Calculations on trigonal RbKHgSb (P-3m1, No. 164) with WC (remark: doubtful: it includes the strain energy of another functional's geometry) yield an energy relative to the P-6m2 structure of -3.71 meV/atom. With hybrid DFT (HSE06), we obtain for CaAuAs (I41md) (remark: doubtful: it includes the strain energy of another functional's geometry) an energy relative to the P-6m2 structure of 39.71 meV/atom.